First-principles data

[r²SCAN+rVV10] CdBe4Te5 (Imm2), (100) surface: VBM depth below vacuum = 5.55 eV
[LDA] Ru-Sn compound Ru₃Sn (No. 63): atomic volume = 14.8 A^3/atom
[vdW-DF3-opt2] B₂S₃ (No. 8): interlayer slip barrier per unit area = 1.63 meV Å⁻², interlayer sliding barrier (at the harder gap if there are two) = 1.63 meV Å⁻²
[r2SCAN] copper titanium tin fluoride CuTi₈Sn₇F₄₈ (No. 123): D_calc = 3.03 g cm⁻³, energy above the convex hull of competing phases = 53 meV/atom, atomisation energy per atom = 4.79 eV per atom